First-principles data

Formula & System & Theory & Remark & Adsorption energy difference from the bare surface (positive if weaker) [eV] \\
\hline
CHOH on Ru(10-15) precovered with 1.8 ethylbenzene molecules per nm² & 1.69 nm² cell, PhEt: ethylbenzene & rev-vdW-DF2 & this method missed its lab check on clean surfaces; the clean surface's cell may differ in width & 0.04 \\
H2 on Mo(321) precovered with 1.8 ethylbenzene molecules per nm² & 1.67 nm² cell, PhEt: ethylbenzene & rev-vdW-DF2 & this method missed its lab check on clean surfaces; it may split as it lands; the clean surface's cell may differ in width & 0.12 \\